HISS gives cubic AgScZn2 in F-43m, no. 216 a density of states within about 0.2 eV of the Fermi level of 0.331 states/eV per atom, a mean Fermi velocity of 7.527 10⁵ m/s, a shear modulus (Hill average) of 32.26 GPa, a Young's modulus (Hill average) of 86.36 GPa, an elastic constant C11 of 108.3 GPa and an elastic constant C12 of 79.64 GPa.

optB88-vdW predicts that ZrAgAl2 in P4/mmm has a volume of 18.1 Å³/atom.

DFT (LDA) predicts that Ca2SnTe3 in Immm (-2% uniaxial strain along [010]) has a volume of 30.2 Å³/atom.

hybrid DFT (HSE06) gives rhombohedral GaLa2NiO6 in R-3, no. 148 (remark: doubtful: the run may have ended in a false, metastable or unconverged electronic or spin state) a calculated band gap of 0.00 eV.

hybrid DFT (HSE06) gives tetragonal Ta4VW in P4/mmm, no. 123 (remark: doubtful: it includes the strain energy of another functional's geometry) a formation energy of -0.03 eV/atom.

DFT (PBEsol) gives cubic Co4IrSc in F-43m, no. 216 a volume of 12.3 Å³/atom.

TPSS predicts that cubic HgPb3S4 in P-43m, no. 215 has a formation energy of -0.26 eV/atom.

SevenNet-l3i5 (machine-learned potential) predicts that CrMo2Pt6Zn3 in Cmmm (remark: not the ground state) has a bulk modulus of 162 GPa.